First-principles data

At the PET-OMat-S (machine-learned potential) level, D022 NbPd3 [I4/mmm, #139] ((100) plane strained biaxially by +1.6%) shows an elastic strain energy of 5.045 meV/atom and a mean in-plane stress σ∥ (positive = tensile) of 3.248 GPa.
According to DFT-PBE, a sheet of GeSe (-1.5% biaxial strain in its plane) has an elastic strain energy of 3.063 meV/atom and a mean in-plane stress (σxx + σyy)/2 (negative in compression) of -0.815 N/m.
At the PET-MAD-S 1.6 (machine-learned potential) level, orthorhombic TaSb2VO10 [Amm2, #38] ((010) plane strained biaxially by +2.25%, remaining dimensions unchanged) shows an elastic strain energy of 12.12 meV/atom and a mean in-plane stress σ∥ (positive = tensile) of 5.203 GPa.
According to PET-OMAD-S (machine-learned potential), Ba2LaCu3O7 [Pmmm] (+3% biaxial strain in the (001) plane) has an elastic strain energy of 17.01 meV/atom and a mean in-plane stress σ∥ (positive = tensile) of 5.728 GPa.
According to rigid-ion Morse (force field), monoclinic TiGeSiO6 [P2, #3] (uniaxially strained by -2.4% along [001]) has an elastic strain energy of 2.603 meV/atom and a uniaxial stress (tension positive) of -2.059 GPa.
At the SevenNet-0 (machine-learned potential) level, orthorhombic V2TaNbO8 [C222, #21] ((001) plane strained biaxially by -1.5%) shows an elastic strain energy of 2.693 meV/atom and a mean in-plane stress σ∥ (positive = tensile) of -2.241 GPa.
According to PET-OMAD-S (machine-learned potential), Hf2TiN3 [C2/m] (-2% uniaxial strain along [001]) has an elastic strain energy of 4.693 meV/atom and a uniaxial stress (tension positive) of -7.055 GPa.
At the DFT-PBEsol level, monoclinic InGa3As2Sb2 [Pm, #6] ((001) plane strained biaxially by -2%) shows an elastic strain energy of 8.226 meV/atom and a mean in-plane stress σ∥ (positive = tensile) of -2.428 GPa.
According to PET-OMat-S (machine-learned potential), orthorhombic Ta2W3 [Fmmm, #69] (uniaxially strained by -1% along [100]) has an elastic strain energy of 1.477 meV/atom and a uniaxial stress (tension positive) of -2.801 GPa.
At the MACE-MPA-0 (machine-learned potential) level, tetragonal Sr3NbTi2O9 [P4/mmm, #123] ((001) plane strained biaxially by -4.5%, remaining dimensions unchanged) shows an elastic strain energy of 81.55 meV/atom and a mean in-plane stress σ∥ (positive = tensile) of -25.86 GPa.
According to Stillinger-Weber (force field), trigonal Zn3S2Se [P3m1, #156] ((0001) plane strained biaxially by +3.6%, remaining dimensions unchanged) has an elastic strain energy of 30.27 meV/atom and a mean in-plane stress σ∥ (positive = tensile) of 6.154 GPa.
According to EAM (force field), orthorhombic Fe2PtPdNi4 [Pmmm, #47] ((001) plane strained biaxially by -1%) has an elastic strain energy of 1.093 meV/atom and a mean in-plane stress σ∥ (positive = tensile) of -1.512 GPa.